DFT results

CuAl (Cmcm)
functional: DFT-PBEsol
density of states within about 0.2 eV of the Fermi level: 0.257 states/eV per atom
mean Fermi velocity: 10.57 10⁵ m/s

CsCl-type LaSb (Pm3̄m)
functional: DFT-PBEsol
density of states within about 0.2 eV of the Fermi level: 0.900 states/eV per atom
mean Fermi velocity: 3.399 10⁵ m/s